Simulation summary

Ca$_{2}$PtSnO$_{6}$ in No. 14; r2SCAN meta-GGA; d$_{NN}$(Pt–O): 2.03 Å; d$_{NN}$(Sn–O): 2.06 Å; d$_{NN}$(Ca–O): 2.30 Å
NpBr4 in P2/c; r2SCAN+rVV10; enthalpy of formation: -1.58 eV atom⁻¹ [experimental value: NpBr4 (C2/m): formation enthalpy = -183 kcal/mol (298 K)]